When a Si atom (bonded to 3 O at 1.62 to 1.67 Å and 1 Si at 2.42 Å; 1.3 Å from the defect's centre; 1.1 Å into the amorphous SiO2 from the SiO2/Hf0.5Zr0.5O2 interface nearest the channel's lower face) at an O vacancy (charge 0; 2.3 Å into the amorphous SiO2 from the SiO2/Hf0.5Zr0.5O2 interface nearest the channel's lower face) in a stack of Hf$_{0.5}$Zr$_{0.5}$O$_2$/SiO$_2$ gate stack on Si(001) is calculated with r2SCAN ΔSCF on HSE06 geometries (remark: atoms' shifts narrowly missed their lab check; one small model of the interface; includes a wider rearrangement of the stack; the frozen core made Si's shifts 12% too large in test molecules; includes this model's interface dipole), the Si 2p XPS chemical shift from the mean binding energy inside the defect-free silicon is 2.83 eV.
When a Si atom (bonded to 1 B at 2.07 Å and 3 Si at 2.36 to 2.40 Å; bonded to the added B; 0.8 Å into the Si from the interface) at a Si dangling bond (backed by two O and one Si) with B in place of the Si (charge 0; 1.0 Å into the amorphous SiO2 from the interface) in a stack of SiO2 on Si(110) is calculated with r2SCAN ΔSCF on HSE06 geometries (remark: atoms' shifts narrowly missed their lab check; one small model of the interface; the frozen core made Si's shifts 12% too large in test molecules), the Si 2p binding energy shift with respect to the same atom without the defect is 0.07 eV.
We ran HSE06 ΔSCF on a Si atom (bonded to 2 O at 1.62 to 1.63 Å, 1 N at 1.72 Å and 1 Si at 2.43 Å; 1.2 Å from the defect's centre; 0.2 Å into the amorphous Si3N4 from the interface) at an O vacancy (charge 0; 0.3 Å into the amorphous Si3N4 from the interface) in a stack of SiO$_2$/Si$_3$N$_4$ (remark: atoms' shifts narrowly missed their lab check; one small model of the interface; the frozen core made Si's shifts 12% too large in test molecules) and found that its silicon 2p binding energy minus its average over the interior of the amorphous Si$_3$N$_4$ lacking the defect is 0.17 eV.
We ran PBEsol ΔSCF on HSE06 geometries on a Si atom (bonded to 1 H at 1.47 Å, 2 O at 1.63 to 1.64 Å and 1 N at 1.72 Å; bonded to the added H; 1.8 Å into the amorphous SiO2 from the interface at the Si face (0001) of 4H-SiC) at an O vacancy with added H (charge -1; 1.6 Å into the amorphous SiO2 from the interface at the Si face (0001) of 4H-SiC) in a stack of N-incorporated SiO$_2$ on the polar surfaces of 4H-SiC (remark: atoms' shifts narrowly missed their lab check; one small model of the interface; a lower structure may be missing; the frozen core made Si's shifts 12% too large in test molecules; includes this model's interface dipole) and found that its ΔE$_B$(Si 2p) relative to the mean E$_B$ inside the 4H-SiC without the defect is 0.70 eV, its initial-state term of the Si 2p XPS chemical shift, measured from the mean peak position within the 4H-SiC of the defect-free model is -0.25 eV and its final-state shift ΔE$_{final}$(Si 2p) vs. the mean line inside defect-free 4H-SiC is 0.95 eV.